DFT results

LiI [Fm-3m] by DFT-LDA => TO phonon wavenumber at the Brillouin zone centre 169 cm^-1; vs experiment: zone-centre TO phonon 144 cm⁻¹ (NaCl structure)
BaMgAu₂ [#166] by r2SCAN meta-GGA => electric field gradient (EFG) Vzz at gold nuclei 20.8 ×10²¹ V/m², asymmetry parameter of the electric field gradient at Au 0.00, size of the Au NMR quadrupolar coupling CQ 275 MHz, highest zero-field quadrupole resonance frequency of the Au nuclei 138 MHz
Ta₂NiSe₇ [#12], p-type conduction by r2SCAN + SOC (remark: The undoped crystal's own electrons and holes change the coefficient by 10 μV/K or more up to 10²⁰ per cm³ at 300 K, up to 10²¹ at 600 K and up to 10²¹ at 900 K, and the second set's often at heavier doping and lower temperature too. Those values, of which some even have their sign reversed, hang on the overlap, and on giving electrons and holes the same relaxation time. r2SCAN can close a real gap. HSE06 gives these bands no gap) => Seebeck coefficient α for a doping density of 1e+18/cm³ at 900 K 6 μV K⁻¹
antiperovskite Ca₃SnO, N substitutional on Sn by HSE06 hybrid DFT (remark: further charges may be stable) => transition level ε(+1/0) measured from the VBM 0.32 eV, transition level ε(+1/0) measured down from the CBM 0.05 eV
CuAs2O6 [C2/m] by r2SCAN meta-GGA => square root of the a-axis mean-square displacement of Cu at 298 K 0.088 angstrom, rms vibrational amplitude of Cu in the b direction at 298 K 0.067 angstrom, square root of the c-axis mean-square displacement (MSD) of Cu at 298 K 0.080 angstrom, square root of the a-axis mean-square displacement of As at 298 K 0.053 angstrom, rms vibrational amplitude of As in the b direction at 298 K 0.057 angstrom, square root of the c-axis mean-square displacement (MSD) of As at 298 K 0.067 angstrom
LaCu₃Fe₄O₁₂ [#204], at 300 K by r2SCAN+U => percentage contribution of four-phonon processes to the scattering of heat-carrying phonons 3, percentage contribution of tunneling to thermal conductivity 4
SrAlRuO₆ [#149] by r2SCAN meta-GGA => square root of the c-axis mean-square displacement (MSD) of Sr at 298 K 0.081 angstrom, rms thermal displacement of Sr atoms normal to the c axis at 298 K 0.112 angstrom, square root of the c-axis mean-square displacement (MSD) of Al at 298 K 0.097 angstrom, rms thermal displacement of Al atoms normal to the c axis at 298 K 0.077 angstrom, square root of the c-axis mean-square displacement (MSD) of Ru at 298 K 0.087 angstrom, rms thermal displacement of Ru atoms normal to the c axis at 298 K 0.070 angstrom
FrCuMnF₆ [#2] by r2SCAN+U => hole effective mass mh* at 9° to the [101̄] axis 11 mₑ, hole mass 16° off the (010) normal 40 mₑ, hole effective mass mh* at 19° to the [101] axis 48 mₑ
stannite-type Cu₂HgSnSe₄ by r2SCAN meta-GGA => size of the Hg NMR quadrupolar coupling CQ 11.4 MHz, highest zero-field quadrupole resonance frequency of the Hg nuclei 5.72 MHz
KNd(SO₄)₂·H₂O [#14], K self-interstitial by r2SCAN with HSE06 band edges (remark: further charges may be stable) => classical activation energy for non-radiative capture of a hole by the defect with charge 0 0.15 eV
RhIr₂Zn₅ [#139] by r2SCAN meta-GGA => electric field gradient (EFG) Vzz at iridium nuclei 17.5 ×10²¹ V/m², asymmetry parameter of the electric field gradient at Ir 0.18, size of the Ir NMR quadrupolar coupling CQ 345 MHz, highest zero-field quadrupole resonance frequency of the Ir nuclei 173 MHz
SrBiTeO₆ [#163] by r2SCAN meta-GGA => E_f -1.62 eV per atom